Task: estimate the LAK on r2SCAN geometries result for an O atom (bonded to 1 In and 2 Ga; 2.61 Å from the defect) at an O vacancy holding one H (charge -1; as H on metal; the missing O was bonded to 1 In, 2 Ga and 1 Zn; nearest metals Zn at 1.6 Å, In at 2.0 Å, Ga at 2.3 Å, In at 3.2 Å and Ga at 3.4 Å) in InGaZnO₄ (amorphous, low density, 5.24 g/cm³) (remark: such values missed their lab check; a learned potential made the glass; it may ionize in a larger cell; metals trap two of the electrons, and in HSE06 such forms are almost never as stable as charge +1; the sign means little, as η is near 1).
Answer: nuclear quadrupole coupling constant C_Q of ¹⁷O -4.30 MHz

Task: estimate the LAK on r2SCAN geometries result for an O atom (bonded to 2 Ga and 2 Zn; 3.35 Å from the defect) at an O vacancy holding one H (charge -1; as H on metal; the missing O was bonded to 3 Ga; nearest metals In at 1.6 Å, Zn at 1.7 Å, In at 2.6 Å, Ga at 2.7 Å and Zn at 3.9 Å) in amorphous indium gallium zinc oxide with an atomic ratio of In:Ga:Zn = 1:2:1 (remark: such values missed their lab check; a learned potential made the glass; metals trap two of the electrons, and in HSE06 such forms are almost never as stable as charge +1; the sign means little, as η is near 1).
Answer: nuclear quadrupole coupling constant C_Q of ¹⁷O -4.00 MHz

Task: estimate the HSE06 on r2SCAN geometries result for an O atom (bonded to 4 In; 2.96 Å from the defect) at interstitial H (charge -1; as H on metal; nearest metals In at 2.1 Å, In at 2.2 Å, In at 2.2 Å, In at 2.9 Å and Zn at 2.9 Å) in amorphous indium gallium zinc oxide with an atomic ratio of In:Ga:Zn = 5:1:6 (remark: such values missed their lab check; a learned potential made the glass; usually not the lowest form at this charge).
Answer: nuclear quadrupole coupling constant C_Q of ¹⁷O 4.08 MHz

Task: estimate the DFT (r2SCAN) result for an O atom (bonded to 2 In, 1 Ga and 1 Zn; 2.98 Å from the defect) at an O vacancy (charge +2; the missing O was bonded to 3 In and 1 Zn; nearest metals Zn at 2.1 Å, In at 2.2 Å, In at 2.8 Å, In at 2.9 Å and Ga at 3.1 Å) in amorphous indium gallium zinc oxide with an atomic ratio of In:Ga:Zn = 2:1:1 (remark: such values missed their lab check; a learned potential made the glass; includes a lasting rearrangement of the glass).
Answer: nuclear quadrupole coupling constant C_Q of ¹⁷O 2.04 MHz and quadrupolar asymmetry parameter ηQ 0.51

Q: What does HSE06 on r2SCAN geometries give for an O atom (bonded to 2 In and 1 Ga at 1.85 to 2.07 Å) in amorphous indium gallium zinc oxide with an atomic ratio of In:Ga:Zn = 3:1:2 (melt-quench model no. 5, without defects) (remark: such values missed their lab check; a learned potential made the glass)?
A: The nuclear quadrupole coupling constant C_Q of ¹⁷O is 4.96 MHz.

Q: What does LAK on r2SCAN geometries give for an O atom (bonded to 3 In; 2.65 Å from the defect) at an O vacancy (charge +2; the missing O was bonded to 3 In and 1 Ga; nearest metals Ga at 1.9 Å, In at 2.3 Å, In at 2.5 Å, In at 2.5 Å and In at 3.4 Å) in amorphous In-Ga oxide (In:Ga = 3:1) (remark: such values missed their lab check; a learned potential made the glass; includes a lasting rearrangement of the glass)?
A: The nuclear quadrupole coupling constant C_Q of ¹⁷O is 4.69 MHz.

Q: What does DFT (r2SCAN) give for an O atom (bonded to 2 In, 1 Ga and 1 Zn; 3.16 Å from the defect) at an O vacancy (charge 0; the missing O was bonded to 3 In; nearest metals In at 1.5 Å, In at 2.1 Å, In at 2.5 Å, Zn at 2.8 Å and Zn at 3.3 Å) in amorphous In-Ga-Zn oxide (In:Ga:Zn = 4:2:3) (remark: such values missed their lab check; a learned potential made the glass)?
A: The nuclear quadrupole coupling constant C_Q of ¹⁷O is 2.66 MHz and the quadrupolar asymmetry parameter ηQ is 0.61.

Task: estimate the DFT (r2SCAN) result for an O atom (bonded to 1 In and 2 Ga; 3.37 Å from the defect) at an O vacancy (charge +2; the missing O was bonded to 1 In and 2 Ga; nearest metals Ga at 2.3 Å, Ga at 2.3 Å, Ga at 2.6 Å, Ga at 2.8 Å and In at 3.1 Å) in amorphous In-Ga oxide (In:Ga = 1:1) (remark: such values missed their lab check; a learned potential made the glass; the sign means little, as η is near 1).
Answer: nuclear quadrupole coupling constant C_Q of ¹⁷O 3.89 MHz and quadrupolar asymmetry parameter ηQ 0.98